| crystal | space group | theory | theoretical direct band gap [eV] |
|---|---|---|---|
| KNOF2 | Pnma | hybrid DFT (HSE06) | 5.15 |